Calculated properties

Crystal & Space group & Case & Functional & Remark & Result \\
\hline
ZrTiSnS$_6$ & P3m1, No. 156 & Sc$_\text{Ti}$, substituted fraction x = 1/4 & r2SCAN+D3(BJ) & - & largest spin moment on one atom 0.106 μB \\
HfTiN$_2$(11-20) surface & R-3m, No. 166 & 9.3 Å thick & DFT-HSE06 & doubtful: it includes the strain energy of another functional's geometry & surface energy 2.78 J/m2 \\
Co$_2$FeNi$_6$ & P-1, No. 2 & - & DFT-PBEsol & - & theoretical band gap 0.00 eV \\
LaFe(11-20) surface & R-3m, No. 166 & 7.9 Å thick & HSEsol & - & theoretical band gap 0.00 eV \\
LuAlB$_2$O$_6$ & R-3, No. 148 & Zn$_\text{Al}$, substituted fraction x = 1/4 & DFT-r2SCAN & - & lattice constant a 4.694 Å; lattice constant c 15.17 Å; mean distance from the doped site to its 6 nearest neighbours 2.038 Å; change in volume per atom 1.818 % \\
Be2Si2As3P & C2 & - & DFT-PBEsol & - & longitudinal speed of sound in a polycrystal 6.672 km/s; transverse speed of sound in a polycrystal 4.023 km/s; elastic Debye temperature 502.8 K \\
BaCuBSe$_3$ & C2/m, No. 12 & - & DFT-PBEsol & - & mean electron mass 0.34 m_e \\
thorium chloride(001) surface & I4$_1$/a, No. 88 & 12.8 Å thick & HISS+SOC & doubtful: it includes the strain energy of another functional's geometry & surface energy 0.22 J/m2 \\